With r2SCAN+rVV10//rev-vdW-DF2, we obtain for the reaction Ru(tmm)* → Ru* + tmm* on Ru(0001) (tmm: trimethylenemethane) (remark: this method puts whole depositions too far uphill) a ΔEr (each adsorbed species calculated separately) of -0.25 eV. Calculations on *CH3C(C)NCHC → *CH2C(C)NCHC + *H over Ni(111) with optB88-vdW//rev-vdW-DF2 (remark: not checked against measurements) yield a ΔEr (each adsorbed species calculated separately) of 0.71 eV. With r2SCAN+rVV10//rev-vdW-DF2, we obtain for NiAl(110), Al/Ni-terminated: C2H6* → 2 CH3* (remark: not checked against measurements) a ΔEr (each adsorbed species calculated separately) of 0.72 eV. With rev-vdW-DF2//r2SCAN+rVV10, we obtain for the reaction O-H* + Hf(NEtMe)4 → O-Hf(NEtMe)3* + HNEtMe (Hf(NEtMe)4 = tetrakis(ethylmethylamido)hafnium) on Cu2O(100) with 5.6 bridging OH per 100 Å² (model for the native oxide on copper) (1.43 nm² cell) (remark: not checked against measurements) an adsorbed-product state energy with respect to the isolated reactants of -2.00 eV, an overall reaction energy, separated reactants to separated products of -1.56 eV and an E_des of the gaseous product of 0.43 eV. Calculations on the etch step (*Ge)2(*GeH)GeH + F(g) → (*Ge)2(*GeH)Ge• + HF(g) (F• taking H) on (2×1)-reconstructed Ge(100) surface with each dimer atom capped by a single H (1.28 nm² cell) with HSE06-D3(BJ)//r2SCAN+rVV10 (remark: not checked against measurements) yield an overall reaction energy (isolated reactants to isolated products) of -2.80 eV, a reaction energy ΔEr (free reactants to adsorbed products, desorption excluded) of -2.94 eV and a desorption energy E_des of the volatile product of 0.15 eV. Calculations on SiFI* dissociation to SiI* + F* on the NiSi(111) surface exposing both Ni and Si with r2SCAN+rVV10//rev-vdW-DF2 (remark: not checked against measurements; the surface itself rearranges; an adsorbate has partly split) yield a ΔEr (each adsorbed species calculated separately) of -0.77 eV. Calculations on hfac ligand decomposition on Ir(111) (hfac* → CF3C(O)CC(CF3)O* + H*) (hfac: hexafluoroacetylacetonate) with optB88-vdW//rev-vdW-DF2 (remark: not checked against measurements) yield a ΔEr (each adsorbed species calculated separately) of -0.10 eV. Calculations on the reaction [C2H3O2]* + RuCp2 → C5H5* + [C2H3O2]Ru(C5H5) (RuCp2 = bis(cyclopentadienyl)ruthenium) at a full inhibitor layer of acetic acid (bound by AcOH + OH* → C2H3O2* + H2O; 3.4 per nm²) on amorphous SiO2 surface with an OH density of 4.1 nm⁻² (1.45 nm² cell) with optB88-vdW//r2SCAN+rVV10 (remark: not checked against measurements; one patch of a glass that a learned potential made; the slab has a lower form) yield an adsorbed-product state energy with respect to the isolated reactants of 0.77 eV. Calculations on the reaction C4H10O3P* + H2O → BuPO3H2 + OH* at a full inhibitor layer of butylphosphonic acid (bound by BuPO3H2 + OH* → PC4H10O3* + H2O; 5.4 per nm²) on amorphous Al2O3 surface with an OH density of 7.2 nm⁻² (1.11 nm² cell) with ωB97M-V//r2SCAN+rVV10 (remark: r2SCAN+rVV10 missed its lab check on layers' densities and losses; one patch of a glass that a learned potential made; other bonds change too; the reference surface relaxed to a lower form; the slab has a lower form) yield an overall reaction energy, separated reactants to separated products of 1.54 eV. Calculations on WBr5(ads) → WBr4(ads) + Br(ads) on Si-terminated tetragonal WSi2(112) with RPBE//rev-vdW-DF2 (remark: this method puts whole depositions too far uphill; the surface itself rearranges) yield a ΔEr (each adsorbed species calculated separately) of -0.63 eV. With RPBE//rev-vdW-DF2, we obtain for *PF2O → *PF2 + *O over Rh(211) (remark: not checked against measurements) a ΔEr (each adsorbed species calculated separately) of 0.03 eV. Calculations on the dissociation of Rh(CH3CH(CH2)CH3)(PF3)2* into Rh(PF3)2* and CH3CH(CH2)CH3* on Al/Rh-terminated RhAl(110) with r2SCAN+rVV10//rev-vdW-DF2 (remark: this method puts whole depositions too far uphill) yield a ΔEr (each adsorbed species calculated separately) of -0.44 eV.